Computed values

PBEsol predicts that Ca3Ag3Sb2As (P-62m) has a mass per unit volume of 6.145 g/cc, a mean nearest-neighbor separation of 2.869 Å, a lattice parameter a of 7.320 Å, a c-axis length of 4.438 Å and a mean Sb–neighbor distance (9 nearest neighbors) of 3.047 Å.